DFT results

a single Ni adatom on Ni(100) by RPBE → distance to the nearest Ni atom (at its lowest site) 2.36 Å, height above the clean surface's outermost atom (at its lowest site) 1.57 Å, Bader charge (at its lowest site) 0.01 e, magnitude of its Hirshfeld spin moment (at its lowest site) 0.90 μB
a single Ru adatom on two layers of pseudomorphic Ni on Co(0001) by RPBE (remark: the added element's arrangement is assumed) → distance to the nearest Ni atom (at the easiest hop's saddle) 2.30 Å, height above the clean surface's outermost atom (at the easiest hop's saddle) 1.79 Å, Bader charge (at the easiest hop's saddle) 0.05 e, magnitude of its Hirshfeld spin moment (at the easiest hop's saddle) 2.44 μB
single Co adatom on a 1-ML pseudomorphic Ni overlayer on Ru(0001) by DFT (PBEsol) (remark: the added element's arrangement is assumed) → distance to the nearest Ni atom (at the easiest hop's saddle) 2.16 Å, height above the clean surface's outermost atom (at the easiest hop's saddle) 1.45 Å, Bader charge (at the easiest hop's saddle) 0.12 e, magnitude of its Hirshfeld spin moment (at the easiest hop's saddle) 2.17 μB
single Mo adatom on the Cu(100) surface whose outermost layer is one-quarter Ni by r2SCAN+rVV10 (remark: functionals disagree on its spin; the added element's arrangement is assumed) → distance to the nearest Ni atom (at its lowest site) 2.37 Å, height above the clean surface's outermost atom (at its lowest site) 1.74 Å, Bader charge (at its lowest site) 0.40 e, magnitude of its Hirshfeld spin moment (at its lowest site) 3.54 μB
a single Ru adatom on bare NiAl(110) by r2SCAN+rVV10 → distance to the nearest Ni atom (at the easiest hop's saddle) 2.28 Å, height above the clean surface's outermost atom (at the easiest hop's saddle) 1.67 Å, Bader charge (at the easiest hop's saddle) -0.69 e, magnitude of its Hirshfeld spin moment (at the easiest hop's saddle) 2.13 μB